Calculated properties

formula  space group  theory  result
Nb2P  Pmma  DFT (r2SCAN)  elastic tensor component C11 369 GPa; elastic tensor component C12 140 GPa; elastic tensor component C13 145 GPa; elastic tensor component C22 337 GPa; elastic tensor component C23 135 GPa; elastic tensor component C33 356 GPa
Mn2RhSe4  Cm  DFT (r2SCAN)  elastic tensor component C44 34.1 GPa; elastic tensor component C55 28.1 GPa; elastic tensor component C66 21.2 GPa; elastic tensor component C15 -5.9 GPa; elastic tensor component C25 3.1 GPa; elastic tensor component C35 -3.6 GPa
CaGa8  I4/mmm  DFT (r2SCAN)  elastic tensor component C11 78.6 GPa; elastic tensor component C12 33.5 GPa; elastic tensor component C13 45.7 GPa; elastic tensor component C33 54.8 GPa; elastic tensor component C44 15.7 GPa; elastic tensor component C66 0.4 GPa
Ca2AuSn2  C2/m  DFT (r2SCAN)  elastic tensor component C11 98.3 GPa; elastic tensor component C12 29.1 GPa; elastic tensor component C13 32.7 GPa; elastic tensor component C22 105 GPa; elastic tensor component C23 41.3 GPa; elastic tensor component C33 87.6 GPa